Simulation summary

crystal, space group, case, functional, remark, result
Q³ α-cristobalite SiO2(101) surface (4.9 SiOH nm⁻²), -, "band of the Mo-H stretch of MoH bonded to two N and O (one mode per cell) at the reacting site after the step O-Mo(NMe2)3* → O-MoH(NMe2)2* + MeN=CH2 (earlier: Mo(NMe2)4 binds at O-H and loses NMe2 as HNMe2), 1.6 nm² cell", rev-vdW-DF2, the product may have lower forms, mean length of the bonds involved in the stretch 1.732 Å
amorphous Ni45Al30O25 (a-Ni45Al30O25), -, "melt-quenched, begun with parallel moments, atoms at rest, two spin channels in parallel", r2SCAN + Kubo-Greenwood on PBEsol geometries, "the same calculation in PBEsol missed its lab check on glasses; spin mixing could raise it; its elements have begun to separate, so it may depend on the cell's size; this functional tends to overestimate metals' moments; a learned potential made the glass", residual resistivity 231 μΩ·cm
one adsorbed W atom on an Mg(0001) substrate, -, -, RPBE, "the same calculation in r2SCAN+rVV10 missed its lab check on barriers; the adatom is metastable, as it's lower once it enters or rearranges the surface", "ΔE_hop, easy direction 0.070 eV"
amorphous InGaZnO4 with 6.9 OH per nm², -, "band of the antisymmetric Mo-O stretch of O bonded to Ga and Mo (mixed with the Ga-O stretch of O bonded to Ga and Mo; one mode per cell) at the reacting site after the step O-H* + O-MoO2Cl* → (O)2MoO2* + HCl (earlier: MoO2Cl2 binds at O-H and loses Cl as HCl), 1.2 nm² cell", r2SCAN+rVV10, "not checked against measurements; one small patch, and a learned potential made the glass; the product may have lower forms", IR intensity per cell from the dynamic dipole normal to the surface 15 km/mol
Si2N2O, Cmc21, "Ge on Si's site, net spin 0 μB at charge 0 and 1 μB at charge -1", r²SCAN, "one charge is never the lowest (negative U); from an extrapolated curve; such barriers missed their lab check, and real ones can be far lower", "classical thermal barrier for electron capture from the 1D configuration-coordinate model, starting charge state 0 0.34 eV; activation barrier for capture of an electron at charge 0, Marcus model 0.32 eV; Marcus barrier height for hole trapping at the defect with charge -1 1.25 eV"
rock salt AlN with Li on 8.33% of the cation sites and V on 8.33% of the cation sites, -, "stress-free, one quasi-random Al40Li4V4N48 cell", HSE06 on r2SCAN+rVV10 geometries, "the same calculation in r2SCAN+rVV10 missed its lab check; a structure wasn't relaxed in its final electronic state; a structure has almost no gap, so the k-mesh may be too coarse", E − Ewz 108.1 meV per formula unit
amorphous 5:1:3 indium-gallium-zinc oxide, -, O atom (of those within 4 Å) whose 1s level changes most at interstitial H (charge -1), LAK ΔSCF on r2SCAN geometries, not checked against measurements; a learned potential made the glass; some sites include a lasting rearrangement of the glass; most sites probably have a lower form, 1σ scatter in ΔEB(O 1s) over 24 sites 0.38 eV
beta-Ga2O3 (010) (clean surface), -, "N atom (bonded to 2 H and C, and to Ga of the surface; donating an H bond to O) of intact adsorbed aniline, coverage 0.73 per nm²", PBEsol ΔSCF on r2SCAN+rVV10 geometries, "its lab check passed, but had no case like this; the surface is metastable, as it has a lower form", BE(N 1s) relative to E_vac of the surface prior to adsorption (single-line experimental calibration) 406.14 eV
3C-SiC, F-43m, "interstitial N, net spin 0 μB at charge +1 and 1 μB at charge 0", HSE06 + one-dimensional multiphonon theory, "the spin is unsure; other routes probably dominate; such values missed their lab check badly, and real capture can be far faster", "electron-capture cross section of the +1 charge state at 300 K, direct multiphonon process 2.4e-21 cm²; electron-capture cross section of the +1 charge state at 150 K, direct multiphonon process 3.7e-21 cm²; electron-capture cross section of the +1 charge state at 450 K, direct multiphonon process 2.3e-21 cm²; electron trapping coefficient at 300 K via direct multiphonon emission, trap charge state +1 prior to capture 5e-14 cm³/s; thermal activation energy of σn near 300 K, electron capture at q = +1 -0.01 eV"
"one H atom on free-standing monolayer h-BN, 21.8° tilt grain boundary (pentagons and heptagons, B–B bonds)", -, "the relaxed defect's two sides differ, and one is called the upper, where it lands from below", RPBE-D3(0) on r2SCAN+rVV10 geometries, -, total magnetic moment μ_tot (spin contribution) 1 Bohr magnetons
gaseous GaMe3(OMe2), -, name: (dimethyl ether)trimethylgallium, binary-encounter-Bethe (BEB) theory on G0W0 levels//ωB97X-D3(BJ), not checked against measurements, "kiz (Maxwellian, Te = 2 eV) 5.4e-16 m³/s; kiz (Maxwellian, Te = 3 eV) 4.3e-15 m³/s; kiz (Maxwellian, Te = 5 eV) 2.8e-14 m³/s; kiz (Maxwellian, Te = 10 eV) 1.5e-13 m³/s"
ordered In0.25Al0.75P, P-43m, "sodium substitutional on indium (Na_In), an ordered alloy", HSE06, -, distance between Na and its nearest neighbor P in the +1 charge state 2.70 Å; off-center displacement of Na (charge state +1) 0.09 Å; distance between Na and its nearest neighbor P in the 0 charge state 2.62 Å; off-center displacement of Na (charge state 0) 0.21 Å; distance between Na and its nearest neighbor P in the -1 charge state 2.61 Å; off-center displacement of Na (charge state -1) 0.15 Å
amorphous 3:2:1 indium-gallium-zinc oxide, -, "In atom (bonded to 5 O at 2.07 to 2.24 Å), defect-free, quenched sample 7", r²SCAN, "such values missed their lab check, which had only other elements; a learned potential made the glass", ¹¹⁵In NMR quadrupolar coupling parameter C_Q 348 MHz; η (EFG) 0.83
amorphous Ga-Zn oxide (Ga:Zn = 1:2), -, "O atom (bonded to 3 Zn; 2.31 Å from the defect) at interstitial H (charge -1; as a hydroxyl; nearest metals Zn at 2.3 Å, Zn at 2.4 Å, Zn at 2.6 Å, Zn at 2.7 Å and Ga at 3.0 Å)", HSE06 on r2SCAN geometries, "such values missed their lab check; a learned potential made the glass; metals trap two of the electrons, and in HSE06 such forms are almost never as stable as charge +1; includes a lasting rearrangement of the glass", ¹⁷O C_Q 5.08 MHz
titanium silicocarbide, P63/mmc, -, r²SCAN, -, "unrelaxed bulk modulus (homogeneous strain, fixed internal coordinates) 207 GPa"
parallel bilayer of CdI2-type CaBr2 midway between AbC AbC and AbC BcA stacking, -, "sites lettered from the bottom, anions in capitals", LDA, not checked against measurements, total energy relative to the AbC AbC-stacked bilayer 13.89 meV per unit cell; spacing of the atomic planes bounding the van der Waals gap 3.140 Å